DFT results

| compound | symmetry | theory | result |
|---|---|---|---|
| Ca3IrAl3Si2 | P-62m | r²SCAN | C11 121 GPa; C12 49.9 GPa; C13 55.5 GPa; C33 162 GPa; C44 70.9 GPa |
| Mg₂Ni₃Rh | P6₃/mmc | r²SCAN | Ni 3d orbital occupancy per atom 8.9; normalized first moment of the occupied Ni 3d projected density of states about EF -2.02 eV; Rh 4d orbital occupancy per atom 8.7; normalized first moment of the occupied Rh 4d projected density of states about EF -2.90 eV |
| Ag₆SnZn | P1̄ | r²SCAN | Ag 4d orbital occupancy per atom 9.9; normalized first moment of the occupied Ag 4d projected density of states about EF -4.92 eV; Zn 3d orbital occupancy per atom 10; normalized first moment of the occupied Zn 3d projected density of states about EF -7.46 eV; Sn 5s orbital occupancy per atom 1.7; normalized first moment of the occupied Sn 5s projected density of states about EF -7.41 eV |
| As₄Ni₇Ti₃ | C2/m | r²SCAN | avg. Im ε_inter for λ from 800 to 2500 nm 36 |